Simulation summary

## Fe3SiTe2 (P63/mmc, #194)
rVV10 results
elastic constant C13: 16.38 GPa
elastic constant C33: 56.89 GPa
elastic constant C44: 11.46 GPa
largest spin moment on one atom: 2.275 μB
Poisson's ratio (Hill average): 0.311

## BaAuCu2 (R-3m, #166)
HSE06 results
elastic constant C13: 19.17 GPa
elastic constant C33: 69.74 GPa
elastic constant C44: 8.74 GPa
Poisson's ratio (Hill average): 0.367
longitudinal speed of sound in a polycrystal: 2.953 km/s
transverse speed of sound in a polycrystal: 1.354 km/s

## RaSb2O6 (P-31m)
PBEsol results
elastic constant C13: 50.10 GPa
elastic constant C33: 105.3 GPa
elastic constant C44: 33.96 GPa
Poisson's ratio (Hill average): 0.309
longitudinal speed of sound in a polycrystal: 4.778 km/s
transverse speed of sound in a polycrystal: 2.513 km/s

## CsNa2TaSe4 (I-42m)
AM05 results
elastic constant C13: 9.50 GPa
elastic constant C33: 21.41 GPa
elastic constant C44: 4.83 GPa
Poisson's ratio (Hill average): 0.325
longitudinal speed of sound in a polycrystal: 2.491 km/s
transverse speed of sound in a polycrystal: 1.269 km/s

## NbMoC2 (P-6m2, #187)
HSE06 results
elastic constant C13: 147.8 GPa
elastic constant C33: 874.1 GPa
elastic constant C44: 151.6 GPa
Poisson's ratio (Hill average): 0.275
longitudinal speed of sound in a polycrystal: 8.362 km/s
transverse speed of sound in a polycrystal: 4.655 km/s

## PtZr3S6Se2 (R-3m, #166)
r2SCAN results
elastic constant C13: 22.76 GPa
elastic constant C33: 82.21 GPa
elastic constant C44: 20.83 GPa
Poisson's ratio (Hill average): 0.258
longitudinal speed of sound in a polycrystal: 3.977 km/s
transverse speed of sound in a polycrystal: 2.273 km/s

## WCo2Zn (P4/mmm)
HSE12 results
elastic constant C13: 166.2 GPa
elastic constant C33: 312.3 GPa
elastic constant C44: 159.6 GPa
Poisson's ratio (Hill average): 0.269
longitudinal speed of sound in a polycrystal: 5.635 km/s
transverse speed of sound in a polycrystal: 3.170 km/s

## Cd4MgSTe4 (R3m)
r2SCAN results
elastic constant C13: 28.74 GPa
elastic constant C33: 70.56 GPa
elastic constant C44: 12.19 GPa
Poisson's ratio (Hill average): 0.348
longitudinal speed of sound in a polycrystal: 3.447 km/s
transverse speed of sound in a polycrystal: 1.664 km/s

## Al5MoRh4 (P4/mmm, #123)
r2SCAN results
elastic constant C13: 154.7 GPa
elastic constant C33: 301.1 GPa
elastic constant C44: 125.8 GPa
largest spin moment on one atom: 0.671 μB
Poisson's ratio (Hill average): 0.289
longitudinal speed of sound in a polycrystal: 6.586 km/s

## LiMgBN2 (I-4m2, #119)
r2SCAN results
elastic constant C13: 67.62 GPa
elastic constant C33: 180.5 GPa
elastic constant C44: 10.60 GPa
Poisson's ratio (Hill average): 0.366
longitudinal speed of sound in a polycrystal: 8.082 km/s
transverse speed of sound in a polycrystal: 3.719 km/s

## ordered MgS0.25Te0.75 (P3m1, #156)
r2SCAN results
elastic constant C13: 28.73 GPa
elastic constant C33: 67.67 GPa
elastic constant C44: 12.31 GPa
Poisson's ratio (Hill average): 0.344
longitudinal speed of sound in a polycrystal: 4.168 km/s
transverse speed of sound in a polycrystal: 2.033 km/s

## carbonyl sulfide (R3m, #160)
r2SCAN+D3(BJ) results
elastic constant C13: 0.81 GPa
elastic constant C33: 31.12 GPa
elastic constant C44: 2.46 GPa
Poisson's ratio (Hill average): 0.258